{"compound": "Pt2GeSn", "space_group": "Pmmn", "system": "(001) surface, 13.7 Å film", "method": "r2SCAN+rVV10", "remark": "doubtful: it includes the strain energy of another functional's geometry", "surface energy [J/m²]": 1.1}
{"compound": "(112̄0) trigonal Ag₂CaS₂ surface", "space_group": "P3̄m1, No. 164", "system": "4.1 Å thick film", "method": "LDA", "remark": "doubtful: it includes the strain energy of another functional's geometry", "surface energy [J/m²]": 0.7}
{"compound": "(101̄0) trigonal PdRhIr surface", "space_group": "P3̄m1, No. 164", "system": "7.0 Å thick film", "method": "BEEF-vdW", "remark": "doubtful: it includes the strain energy of another functional's geometry", "surface energy [J/m²]": 2.2}
{"compound": "(110) triclinic AlInSe₂ surface", "space_group": "P1̄, No. 2", "system": "14.1 Å thick film", "method": "HISS", "remark": "doubtful: it includes the strain energy of another functional's geometry", "surface energy [J/m²]": 0.3}
{"compound": "(101̄0) hexagonal Cu₃Sc₃SiGe₂ surface", "space_group": "P6̄2m, No. 189", "system": "11.1 Å thick film", "method": "HSE06", "remark": "doubtful: it includes the strain energy of another functional's geometry", "surface energy [J/m²]": 1.8}
{"compound": "(110) tetragonal Ni₄PdSc₅ surface", "space_group": "P4/mmm, No. 123", "system": "4.5 Å thick film", "method": "AM05", "remark": "doubtful: it includes the strain energy of another functional's geometry", "surface energy [J/m²]": 1.5}
{"compound": "(100) alpha-TeO₂ surface", "space_group": "P4₁2₁2, No. 92", "system": "9.7 Å thick film", "method": "mBEEF", "remark": "doubtful: it includes the strain energy of another functional's geometry", "surface energy [J/m²]": 0.4}
{"compound": "(010) orthorhombic Pd₃Pt₄ surface", "space_group": "Immm, No. 71", "system": "5.9 Å thick film", "method": "r2SCAN", "surface energy [J/m²]": 1.9}
{"compound": "(101) tetragonal Zn₅NbHf₄ surface", "space_group": "P4/mmm, No. 123", "system": "13.0 Å thick film", "method": "HSE06", "remark": "doubtful: it includes the strain energy of another functional's geometry", "surface energy [J/m²]": 2.0}
{"compound": "L12 Pd3Sn", "space_group": "Pm-3m", "system": "(311) surface, 4.8 Å film", "method": "PET-OMat-S+D3(BJ) (machine-learned potential)", "surface energy [J/m²]": 2.0}
{"compound": "BaYCo4P4", "space_group": "P4/mmm", "system": "(101) surface, 14.1 Å film", "method": "HSE06", "remark": "doubtful: it includes the strain energy of another functional's geometry", "surface energy [J/m²]": 1.1}
{"compound": "BiGaO3", "space_group": "R-3", "system": "(11-20) surface, 5.2 Å film", "method": "r2SCAN+D3(BJ)-ATM", "surface energy [J/m²]": 0.6}
{"compound": "(101) tetragonal CuAg surface", "space_group": "P4/nmm, No. 129", "system": "8.3 Å thick film", "method": "r2SCAN", "surface energy [J/m²]": 1.3}
{"compound": "(100) orthorhombic Cu₂CaO₃ surface", "space_group": "Pmmn, No. 59", "system": "4.1 Å thick film", "method": "r2SCAN", "surface energy [J/m²]": 0.9}
{"compound": "In4AlPSb4", "space_group": "Imm2", "system": "(100) surface, 6.7 Å film", "method": "r2SCAN+SOC", "remark": "doubtful: it includes the strain energy of another functional's geometry", "surface energy [J/m²]": 0.5}
{"compound": "(110) tetragonal Mg₂SSe surface", "space_group": "I4̄2d, No. 122", "system": "6.1 Å thick film", "method": "PET-MAD-S 1.6 (machine-learned potential)", "surface energy [J/m²]": 0.6}